DFT results

Hf₂Ni₃Cu₄(0 0 1) (C2/m, no. 12), 12.0 Å thick film / r2SCAN+rVV10 / WF 4.88 eV
Mg2YAs2 (P-3m1), (10-11) surface, 13.1 Å film / BEEF-vdW / WF 2.80 eV
SrPdSb(112̄0) (P6₃/mmc, no. 194), 6.7 Å thick film / HSE / WF 3.65 eV
ZrAgAl, (100)-oriented film, thickness t ≈ 11 Å / LDA / WF 4.08 eV